First-principles data

crystal & space group & system & theory & calculated band gap Eg [eV] & experiment \\
\hline
In4Ga2P3Bi3 & Pmm2 & - & MGGAC & 0.00 & - \\
SiGe & Pmma & (010) in-plane biaxial strain of +3% & DFT-LDA & 0.00 & Si0.5Ge0.5 (alloy, amorphous): optical gap 1.45 eV (film, hydrogenated a-Si,Ge:H, about 50 at.% Ge, glow discharge, Tauc plot) \\
Ba2Ag2Al & Immm & on the lattice of Sr2Ag2Al & HSE12s & 0.00 & - \\
intermetallic WTa & Fd-3m & with the lattice vectors of WMo & HSE03 & 0.00 & - \\